Calculated properties

[HISS] O vacancy with added H near the interface of amorphous Al2O3 on β-Ga2O3(-201), distance from interface 1 into the amorphous Al2O3: 1.1 Å (remark: one site in one model; a lower structure may be missing; the passivant doesn't stay bonded at the defect; a nearby site is lower; a lower state of another sort isn't counted; not checked against measurements): passivation reaction energy (negative if exothermic) exchanging atoms with H2 molecules (Fermi level at mid-gap of β-Ga2O3) = -1.22 eV
[r2SCAN meta-GGA] a-InZnO (In:Zn = 1:2), In atom (bonded to 5 O; 3.11 Å from the defect) at an O vacancy (charge 0; the missing O was bonded to 3 In and 1 Zn; nearest metals In at 1.2 Å, Zn at 2.1 Å, In at 2.3 Å, In at 3.1 Å and In at 3.2 Å) (remark: not checked against measurements; a learned potential made the glass; the structure isn't a minimum in HSE06; with the core hole its sign may differ): initial-state In 1s core-level binding energy shift relative to the In average in the defect-free film = 0.10 eV, defect-induced initial-state shift in the In 1s binding energy of the same atom = 0.10 eV
[r2SCAN meta-GGA] InGaZnO4 [#10], Sc_Ga defect, 0 charge state, Ga and Zn arranged in ordered rows (remark: such values missed their lab check): mean O 1s BE shift vs. defect-free bulk in the initial-state approximation (3 atoms 2.0 Å from the defect centre, lower-valued of 2 groups at this distance) = -0.25 eV, O 1s BE shift vs. defect-free bulk in the initial-state approximation (single atom 2.0 Å from the defect centre, higher-valued of 2 environments at this distance) = -0.18 eV, initial-state shift in O 1s core-electron binding energy (ΔCEBE) from its perfect-crystal value, for a single atom 2.2 Å from the defect center = -0.04 eV, initial-state O 1s core-level binding-energy shift relative to the perfect crystal, averaged over 2 atoms 4.0 Å from the defect center = -0.06 eV
[r2SCAN meta-GGA] 104° (2 -3 5)/(-1 0 -1) asymmetric grain boundary in MnP-type NiSi (remark: not checked against measurements; may depend on the cell's size): EGB = 0.93 J/m2